Simulation summary

At the DFT (PBEsol) level, Y2NBi (space group P4/nmm) shows a density of states within about 0.2 eV of the Fermi level of 0.118 states/eV per atom, a shear modulus (Hill average) of 32.83 GPa, a Young's modulus (Hill average) of 86.20 GPa, an elastic constant C11 of 129.3 GPa, an elastic constant C12 of 105.8 GPa and an elastic constant C13 of 25.28 GPa. According to r2SCAN meta-GGA, an Au5Ag4Ge(101) slab (space group P4/mmm) (film 11.4 angstroms in thickness) has a density of states within about 0.2 eV of the Fermi level of 0.314 states/eV per atom. According to optPBE-vdW, LaBi2Sb2 (space group Cmcm) has a density of states within about 0.2 eV of the Fermi level of 0.502 states/eV per atom. At the r²SCAN+rVV10 level, VNiGe (space group P21/m) shows a density of states within about 0.2 eV of the Fermi level of 0.561 states/eV per atom. At the DFT (PBEsol) level, a NbWMo4(100) slab (space group Cmm2) (film 9.5 angstroms in thickness) shows a density of states within about 0.2 eV of the Fermi level of 0.846 states/eV per atom. At the r2SCAN meta-GGA level, Sr3Pd2Sn3 (space group C2/m) shows a density of states within about 0.2 eV of the Fermi level of 0.468 states/eV per atom, a shear modulus (Hill average) of 22.55 GPa, a Young's modulus (Hill average) of 57.61 GPa, a Poisson's ratio (Hill average) of 0.277, a longitudinal speed of sound in a polycrystal of 3.462 km/s and a transverse speed of sound in a polycrystal of 1.921 km/s. At the DFT (PBEsol) level, a Ta5W6Mo(001) slab (space group Immm) (film 13.5 angstroms in thickness) shows a density of states within about 0.2 eV of the Fermi level of 0.696 states/eV per atom. At the r2SCAN meta-GGA level, a CaAuGa(100) slab (space group Imm2) (film 9.0 angstroms in thickness) shows a density of states within about 0.2 eV of the Fermi level of 0.470 states/eV per atom. According to HSE12s, the (11-20) surface of LiSrZnF6 (space group P312) (7.7 Å film) has a density of states within about 0.2 eV of the Fermi level of 0.629 states/eV per atom. At the r2SCAN meta-GGA level, a (101) film of Ca2LaAu2 (about 8 Å thick (on the ordered crystal's own axes)) shows a density of states within about 0.2 eV of the Fermi level of 0.818 states/eV per atom. According to DFT-LDA, a Mn2CoSn(110) slab (space group F-43m) (film 6.3 angstroms in thickness) has a density of states within about 0.2 eV of the Fermi level of 1.172 states/eV per atom and a largest spin moment on one atom of 3.455 μB. According to HSE06 hybrid DFT, RbSmSe2 (space group R-3m) has a density of states within about 0.2 eV of the Fermi level of 0.729 states/eV per atom, a spin polarisation near the Fermi level of 99.58 % and a largest spin moment on one atom of 5.354 μB. At the HSE06 hybrid DFT level, Ru3Ir (space group P63/mmc) shows a density of states within about 0.2 eV of the Fermi level of 0.712 states/eV per atom. At the r2SCAN meta-GGA level, a Hf6N5(110) slab (space group C2/m) (film 13.7 angstroms in thickness) shows a density of states within about 0.2 eV of the Fermi level of 0.393 states/eV per atom. At the HISS+SOC level, a MgHfNiZn(110) slab (space group F-43m) (film 11.1 angstroms in thickness) shows a density of states within about 0.2 eV of the Fermi level of 0.329 states/eV per atom. According to HSEsol, the (110) surface of NiAlGe (space group F-43m) (5.9 Å film) has a density of states within about 0.2 eV of the Fermi level of 0.297 states/eV per atom. According to r²SCAN+rVV10, a MgScS2(11-20) slab (space group R-3m) (film 5.4 angstroms in thickness) has a density of states within about 0.2 eV of the Fermi level of 0.559 states/eV per atom. At the r2SCAN meta-GGA level, a La2PtAl(11-20) slab (space group R3m) (film 11.3 angstroms in thickness) shows a density of states within about 0.2 eV of the Fermi level of 0.910 states/eV per atom. According to r2SCAN meta-GGA, a BaSrIrGa(11-20) slab (space group R3m) (film 8.7 angstroms in thickness) has a density of states within about 0.2 eV of the Fermi level of 0.702 states/eV per atom. At the HSE06 hybrid DFT level, an Y3Sb2Se(11-20) slab (space group P-3m1) (film 8.5 angstroms in thickness) shows a density of states within about 0.2 eV of the Fermi level of 0.364 states/eV per atom. At the r2SCAN meta-GGA level, a CaNi2(10-10) slab (space group P63/mmc) (film 4.3 angstroms in thickness) shows a density of states within about 0.2 eV of the Fermi level of 0.702 states/eV per atom, a spin polarisation near the Fermi level of -56.04 % and a largest spin moment on one atom of 0.618 μB. According to r²SCAN+SOC, an Ag2CuIn4(110) slab (space group C2/m) (film 12.2 angstroms in thickness) (remark: doubtful) has a density of states within about 0.2 eV of the Fermi level of 0.409 states/eV per atom. According to r²SCAN+D3(BJ), Mo2SiGe3 (space group Cm) has a density of states within about 0.2 eV of the Fermi level of 0.115 states/eV per atom. According to r2SCAN meta-GGA, a Mg4RhAu2Ag(11-20) slab (space group R-3m) (film 4.5 angstroms in thickness) (remark: doubtful) has a density of states within about 0.2 eV of the Fermi level of 0.466 states/eV per atom.